First-principles data

compound; case; method; remark; initial-state Ga 1s core-level binding energy shift relative to the Ga average in the defect-free film [eV]; initial-state chemical shift of the Ga 1s XPS binding energy from the same atom's defect-free value [eV]
non-crystalline InGaZnO4 formed by cooling at 270 kelvin per picosecond; "Ga atom (bonded to 5 O; 3.85 Å from the defect) at an O vacancy (charge +2; the missing O was bonded to 2 In and 2 Zn; nearest metals In at 2.2 Å, In at 2.4 Å, Zn at 2.7 Å, Zn at 2.9 Å and Zn at 3.1 Å)"; r²SCAN; "not checked against measurements; a learned potential made the glass; without the cell's charged background, about 0.2 eV higher per unit of positive charge; with the core hole its sign may differ"; -0.02; 0.14